DFT results

Task: estimate the HSE06 momentum matrix elements and transition energies result for the calcium defect in Al<sub>18</sub>Ga<sub>18</sub>N<sub>36</sub>.
Answer: radiative capture coefficient for electrons 0.307 10⁻¹³ cm³/s

Q: What does DFT-r2SCAN give for Ba<sub>2</sub>CaC<sub>6</sub>O<sub>6</sub>N<sub>6</sub> (R-3, No. 148)?
A: The ΔE<sub>f</sub> is -1.38 eV atom⁻¹.

Task: estimate the VASP (PBEsol) result for GaP grown in a hydrogen ambient (10^−1.5 bar, 800 °C, anion share 0.5) with Zn at a doping level of 10^18.3 cm⁻³ and given a post-growth anneal at 625 °C (remark: in holes, at the solubility limit).
Answer: log10 of the doping limit in cm⁻³ 20.25

Task: estimate the DFT-r2SCAN result for tetragonal tin(II) oxide.
Answer: crystallographic density D<sub>x</sub> 6.25 g cm⁻³, energy relative to competing phases 41 meV per atom and energy of cohesion 4.41 eV atom⁻¹
When it is measured, the density is 6.446 g/cm³ (tetragonal, 273 K) and the cohesive energy is 4.3188 eV per atom (tetragonal, 0 K).

Task: estimate the DFT code (r2SCAN) result for GaN containing 10^16 Mg atoms/cm³, grown at 1300 °C and anion richness 1 (0 = anion-poor, 1 = anion-rich).
Answer: Fermi level at 300 K 0.250 eV and acceptor level E<sub>A</sub> 0.218 eV

Q: What does DFT-PBE give for the Si–Si dimer bearing H<sub>3</sub>C– on the left atom and –CH<sub>3</sub> on the right?
A: The sum of the strain and steric energies is 0.25 eV per dimer and the ionization potential is 3.74 eV.

Q: What does r2SCAN+rVV10, averaged at 300 K give for alpha-LiFeO2-type lithium indate?
A: The average hole effective mass is 1.31 mₑ.

Task: estimate the DFT-r2SCAN result for CsTlF<sub>2</sub> (P2<sub>1</sub>/m, No. 11).
Answer: magnetization M 0.00 Bohr magnetons per atom